Simulation summary

| formula | system | method | remark | result |
|---|---|---|---|---|
| isolated Mo adatom on one Pd layer pseudomorphic with Ru(0001) | - | transition-state theory on r²SCAN+rVV10 | not checked against measurements; functionals disagree on its spin; the added element's arrangement is assumed; only a scale, as the barrier is under 3 kT | hopping rate per path in the easiest direction at 25 °C 1.2e+11 s⁻¹; hopping rate per path in the easiest direction at 100 °C 1.9e+11 s⁻¹; hopping rate per path in the easiest direction at 250 °C 3.3e+11 s⁻¹; hopping rate per path in the easiest direction at 400 °C 4.4e+11 s⁻¹ |
| reaction Co(CH2CHCH2)(CO)3(g) + 2 SiH3N(CH3)2(g) → CoSi2(s) + CH3CHCH2(g) + 2 HN(CH3)2(g) + 3 CO(g) + 3/2 H2(g) | - | ωB97M(2) with measured sublimation enthalpies and rev-vdW-DF2's formation energy of the solid | the same calculation in ωB97M-V missed its lab check | reaction enthalpy at 298 K 2.23 eV |
| hydroxylated monoclinic HfO2(-111), with 2.3 terminal OH and 2.3 bridging OH per nm² | C atom (in C5H5Hf; bonded to H, 2 C and Hf; one of 5 alike) of the adsorbed product of the step O-H* + (O)2Hf(C5H5)(NMe2)* → (O)3Hf(C5H5)* + HNMe2 (earlier: HfCp(NMe2)3 binds at O-H and loses NMe2 as HNMe2, then the grafted group loses NMe2 as HNMe2 to another O-H), coverage 0.76 per nm² | HSE06 ΔSCF on r²SCAN+rVV10 geometries | its lab check passed, but had no case like this; the product may have lower forms | binding energy Eb of the carbon 1s level with respect to the vacuum level of the surface without adsorbates (calibrated to one measured line) 290.23 eV |
| O/Rh(100) with 10.5 O atoms nm⁻² adsorbed on the originally clean surface | removal of one surface atom as RhO2(g), 1.15 nm² surface cell | r²SCAN+rVV10 | not checked against measurements; a rebuilt layer, which a real surface needn't reach; an upper bound; r2SCAN+rVV10's magnetism here may be an artefact | lowest removal energy found among the sites, with any ligands supplied by the surface 6.47 eV |
| amorphous In-Ga-Zn-O (In:Ga:Zn = 10:1:1) | In atom (neighbours O at 2.04, 2.13, 2.19 and 2.38 Å; H at 1.73 Å; nearest metal Zn at 3.15 Å; 1.73 Å from the defect) at interstitial H (charge -1; as H on metal; nearest metals In at 1.7 Å, In at 2.2 Å, Zn at 2.3 Å, Zn at 3.4 Å and In at 3.5 Å) | r²SCAN | such values missed their lab check, which had only other elements; a learned potential made the glass; usually not the lowest form at this charge; includes a lasting rearrangement of the glass | ¹¹⁵In quadrupolar coupling constant C_Q -292 MHz; quadrupolar asymmetry 0.74 |
| Si(110) surface with all other surface sites capped by H | reaction Ge2H6(g) → GeH3* + GeH3* (dissociative adsorption) at two bonded surface atoms (bare Si and bare Si), 1.25 nm² surface cell | transition-state theory on rev-vdW-DF2//r²SCAN+rVV10 | r2SCAN+rVV10 missed its lab check on barriers | lg(r/s⁻¹) per free surface site, gas → TS, 1 Torr, 400 °C 2.3; lg(r/s⁻¹) per free surface site, gas → TS, 1 Torr, 600 °C 2.2; lg(r/s⁻¹) per free surface site, gas → TS, 1 Torr, 800 °C 2.2; lg(r/s⁻¹) per free surface site, gas → TS, 1 Torr, 1000 °C 2.2; base-10 logarithm of the rate constant (s⁻¹) at 400 °C, with the adsorbed state as the initial state 10.2; base-10 logarithm of the rate constant (s⁻¹) at 600 °C, with the adsorbed state as the initial state 10.8 |
| the reaction Al(Me-amd)Cl2* → Al(Me-amd)Cl* + Cl* on Al/Ni-terminated NiAl(110) | Me-amd: N,N'-dimethylacetamidinate | rev-vdW-DF2 | the saddle has no imaginary mode on a rigid slab; close to its periodic image, so may depend on the cell's size; DFT didn't follow the whole path | TS Al···Cl distance (bond cleavage) 4.06 Å; total net Bader charge of the adsorbed species in the TS geometry -0.36 e; ΔE_ZPE‡ for the forward reaction -0.03 eV |
| elementary step AlH₃* + ScCl₃* → AlH₃Cl* + ScCl₂* on Al/Sc-terminated Al₃Sc(111) | - | rev-vdW-DF2 | this method puts whole depositions too far uphill | reaction energy relative to isolated adsorbed species, without coadsorbate interactions 1.06 eV |
| sublimation of 1/2 mol of solid Al₂I₆ to give 1 mol of gaseous AlI₃ | crystal of discrete molecules packed in P21/c, 2 f.u. in the primitive cell | r²SCAN+rVV10//rev-vdW-DF2 | the same calculation in rev-vdW-DF2 missed its lab check on differences between like compounds | vibrationless sublimation energy Δ_subE at 0 K 109.7 kJ/mol; enthalpy change on sublimation at 298 K 104.9 kJ/mol |
| amorphous In-Ga-Zn oxide (In:Ga:Zn = 1:2:1) | O atom (bonded to 1 In and 2 Ga; 3.03 Å from the defect) at an O vacancy holding one H (charge -1; as H on metal; the missing O was bonded to 1 In, 2 Ga and 1 Zn; nearest metals Zn at 1.8 Å, In at 2.2 Å, Ga at 2.4 Å, Ga at 3.1 Å and Zn at 3.4 Å) | r²SCAN | not checked against measurements; a learned potential made the glass; it may ionize in a larger cell; metals trap two of the electrons, and in HSE06 such forms are almost never as stable as charge +1; without the cell's charged background, about 0.2 eV higher per unit of positive charge; with the core hole its sign may differ | initial-state chemical shift of the O 1s binding energy from its mean in the defect-free film 0.20 eV; defect-induced initial-state shift in the O 1s binding energy of the same atom 0.34 eV |
| gaseous TeEtCl | name: chloro(ethyl)tellurium | binary-encounter-Bethe (BEB) theory on Hartree-Fock orbitals with an ωB97M-V threshold | not checked against measurements | rate coefficient for ionization by electron impact (Maxwell–Boltzmann distribution, k_BT_e = 2 eV) 7e-16 m³/s; rate coefficient for ionization by electron impact (Maxwell–Boltzmann distribution, k_BT_e = 3 eV) 4.4e-15 m³/s; rate coefficient for ionization by electron impact (Maxwell–Boltzmann distribution, k_BT_e = 5 eV) 2.4e-14 m³/s; rate coefficient for ionization by electron impact (Maxwell–Boltzmann distribution, k_BT_e = 10 eV) 1.1e-13 m³/s |
| amorphous In-Zn oxide (In:Zn = 1:3) | Zn atom (neighbours O at 1.96, 1.96, 2.14, 2.25 and 2.45 Å; H at 2.00 Å; nearest metal Zn at 2.74 Å; 2.0 Å from the defect) at interstitial H (charge 0; as H on metal; nearest metals Zn at 1.7 Å, Zn at 2.0 Å, Zn at 2.2 Å, Zn at 2.7 Å and Zn at 2.8 Å) | LAK on r²SCAN geometries | a learned potential made the glass; the structure isn't a minimum in HSE06; the isotropic part lacks core polarization; this form is never the stable one in HSE06 | zinc-67 isotropic hyperfine constant -24.5 MHz; principal ⁶⁷Zn HFCC (smallest in magnitude) -20.5 MHz; intermediate-magnitude principal value of the ⁶⁷Zn hyperfine tensor -25.0 MHz; ⁶⁷Zn hyperfine coupling Azz (largest-magnitude principal value) -27.9 MHz |